Calculated properties

With r²SCAN, we obtain for the yttrium iron carbide YFeC in Imma, #74 a plasma frequency of 1.01 eV, a rms Fermi velocity of 2.21 ×10⁵ m/s, a resistivity times mean free path of 124 ×10⁻¹⁶ Ω m², a lowest plasma frequency of 0.95 eV, a highest plasma frequency of 1.11 eV and a resistivity times mean free path along best axis of 93.4 ×10⁻¹⁶ Ω m².
Calculations on CaAg<sub>7</sub>Zn<sub>5</sub> intermetallic in Imm2, #44 with r²SCAN yield an absorption of a small sphere in water (400 to 700 nm) of 17 μm²/μm³ and an absorption of a small sphere in water (700 to 1350 nm) of 2.3 μm²/μm³.
Calculations on Pt<sub>6</sub>InSn intermetallic in P4/mmm, #123 with r²SCAN yield a colour CIELAB (L*) of 85, a colour CIELAB (a*) of -5, a colour CIELAB (b*) of 4 and a colour CIELAB (C*) of 7.
Calculations on the barium nickel rhenium oxide Ba<sub>4</sub>NiRe<sub>2</sub>O<sub>12</sub> in R-3m, #166 with HSE yield a sizes of the largest moments within atomic spheres (Ni) of 1.75 μB.
With r²SCAN, we obtain for the actinium gold oxide Ac<sub>3</sub>AuO<sub>6</sub> in P2/m, #10 an electrons per atom (filled shells, Au 5d) of 8.8, a band centre from the valence band top (filled shells, Au 5d) of -3.92 eV, an electrons per atom (filled shells, Ac 6d) of 1.1, a band centre from the valence band top (filled shells, Ac 6d) of -2.13 eV, an electrons per atom (filled shells, Ac 5f) of 0.4 and a band centre from the valence band top (filled shells, Ac 5f) of -1.56 eV.
Calculations on SrPdCuSbAs in P4/nmm with r²SCAN yield a mean Bader charge (Sr) of 1.43 e, a mean Bader charge (Pd) of -0.50 e, a mean Bader charge (Cu) of -0.06 e, a mean Bader charge (Sb) of -0.60 e and a mean Bader charge (As) of -0.27 e.
Calculations on C<sub>3</sub>H<sub>9</sub>F<sub>5</sub>OSiTe in P2<sub>1</sub>/c, #14 with r²SCAN+rVV10 yield an electrons per atom (filled shells, H 1s) of 0.8, a band centre from the valence band top (filled shells, H 1s) of -4.63 eV, an electrons per atom (filled shells, Si 3p) of 1.6, a band centre from the valence band top (filled shells, Si 3p) of -3.70 eV, an electrons per atom (filled shells, C 2p) of 3.7 and a band centre from the valence band top (filled shells, C 2p) of -2.19 eV.
With r²SCAN+rVV10, we obtain for AsP in P-3m1, #164 a mean Bader basin volume (As) of 23.9 Å³ and a mean Bader basin volume (P) of 23.2 Å³.
With r²SCAN, we obtain for the lanthanum tin arsenide La<sub>10</sub>Sn<sub>3</sub>As<sub>3</sub> in P-62m, #189 a plasma frequency of 1.52 eV, a rms Fermi velocity of 1.92 ×10⁵ m/s, a resistivity times mean free path of 46.0 ×10⁻¹⁶ Ω m², a lowest plasma frequency of 1.43 eV, a highest plasma frequency of 1.67 eV and a resistivity times mean free path along best axis of 39.7 ×10⁻¹⁶ Ω m².
With r²SCAN+rVV10, we obtain for Fr<sub>2</sub>SeBr<sub>4</sub> in I4/mmm, #139 a mean Bader charge (Fr) of 0.86 e, a mean Bader charge (Se) of 0.36 e and a mean Bader charge (Br) of -0.52 e.
Calculations on the thallium silver sulfide TlAgS<sub>3</sub> in Pnma, #62 with r²SCAN+rVV10 yield a theoretical least direct gap of 1.32 eV and a theoretical band gap with spin-orbit coupling of 1.23 eV.
With r²SCAN, we obtain for Zr<sub>4</sub>Fe<sub>2</sub>Ga<sub>5</sub> intermetallic in P2/m, #10 a plasma frequency of 3.18 eV, a rms Fermi velocity of 3.85 ×10⁵ m/s, a resistivity times mean free path of 19.8 ×10⁻¹⁶ Ω m², a lowest plasma frequency of 2.53 eV, a highest plasma frequency of 3.97 eV and a resistivity times mean free path along best axis of 13.4 ×10⁻¹⁶ Ω m².
Calculations on FrSeH in I4/m, #87 with r²SCAN+rVV10 yield a field gradient Vzz (H) of 1.57 ×10²¹ V/m², a field gradient's asymmetry (H) of 0.00, a quadrupole coupling size (H) of 0.108 MHz, a highest NQR line (H) of 0.081 MHz, a field gradient Vzz (Se) of 40.7 ×10²¹ V/m² and a field gradient's asymmetry (Se) of 0.07.
Calculations on La<sub>2</sub>NiRhBi<sub>4</sub> intermetallic in P-4m2, #115 with r²SCAN+rVV10 yield a wavelength (dip in reflectance) of 400 nm and a reflectance (dip in reflectance) of 39 %.
With r²SCAN, we obtain for RbAl(SeO<sub>4</sub>)<sub>2</sub> in P-3m1, #164 a hole mass (in the ab plane) of 2.8 m_e and a hole mass (along c) of 4.5 m_e.
Calculations on Hf<sub>2</sub>Cr<sub>3</sub>Co intermetallic in C2/m, #12 with r²SCAN yield a formation energy of 0.0 eV/atom.
Calculations on the lanthanum yttrium antimonide LaYSb<sub>2</sub> in R-3m, #166 with r²SCAN+rVV10 yield an electrons per atom (filled shells, La 5d) of 2.0, an electrons per atom (filled shells, La 4f) of 0.2, a band centre from the Fermi level (filled shells, La 4f) of -1.32 eV, an electrons per atom (filled shells, Y 4d) of 1.9, an electrons per atom (filled shells, Sb 5s) of 1.5 and a band centre from the Fermi level (filled shells, Sb 5s) of -8.75 eV.
With r²SCAN, we obtain for Mg<sub>3</sub>Pt<sub>5</sub> intermetallic in Cmmm, #65 an absorption of a small sphere in water (400 to 700 nm) of 16 μm²/μm³ and an absorption of a small sphere in water (700 to 1350 nm) of 4.5 μm²/μm³.
Calculations on the chromium protactinium tantalum oxide CrPaTaO<sub>6</sub> in C2/c, #15 with r²SCAN+U yield a sizes of spin moments (with spin-orbit coupling, Cr) of 3.15 μB and a net spin moment (with spin-orbit coupling) of 4.00 μB per formula unit.
Calculations on MgCu4As2 in P42/mnm with r²SCAN yield a resistivity times mean free path along worst axis of 46.9 ×10⁻¹⁶ Ω m².
With r²SCAN+U, we obtain for Ba3Nb2VO9 in P-3m1 a gap slope with pressure of -33.6 meV/GPa, a theoretical gap slope with log volume of 4.91 eV, a theoretical least direct gap slope with log volume of 4.41 eV, a log moment slope with log volume of 0.47 and a hydrostatic bulk modulus of 146 GPa.
With r²SCAN, we obtain for Sc<sub>3</sub>Pt<sub>4</sub>Al<sub>7</sub> intermetallic in C2/m, #12 an interband ε2 (3 eV) of 12 and an interband ε2 (5 eV) of 8.5.
With r²SCAN, we obtain for D03 Fe3Co in Fm-3m a magnetisation of 2.48 T and a spin polarisation at Fermi level of -21 %. Experimentally, Fe3Co (phase not stated) has a saturation magnetisation of 2.504 T (298 K).
With HSE, we obtain for C<sub>11</sub>H<sub>10</sub>AuCl<sub>4</sub>N in P-1, #2 a theoretical band gap of 1.8 eV.